Computed values

Within HSE, C on Si's site next to Zr on Si's site in α-quartz SiO2 (P3221) (in its lowest form at each charge) (remark: the supercell may bias an open shell's anisotropy; not checked against measurements) is found to have a lowest principal elastic dipole moment at charge +1 and E$_{F}$ = E$_{v}$ (positive sign: defect expands the lattice) of 0.0 eV, an elastic dipole tensor, middle principal component, q = +1, E$_{F}$ at VBM, positive if the defect expands the lattice of 4.0 eV and a P$_{max}$(q = +1, E$_{F}$ = E$_{VBM}$), largest eigenvalue of the elastic dipole tensor (positive = expansion) of 6.0 eV.
Within r²SCAN ΔSCF on r²SCAN+rVV10 geometries, an O atom (bonded to C) of intact adsorbed CO2 on amorphous HfO$_{2}$ surface at a coverage of 6.7 F atoms per nm² (coverage 0.84 × 10¹⁴ cm⁻²) (remark: not checked against measurements; one small patch, and a learned potential made the glass; the surface is metastable, as it has a lower form; a bond of the surface opens) is found to have a ΔBE_initial(O 1s) vs. O bonded to C in CO$_{2}$(g) of 1.24 eV.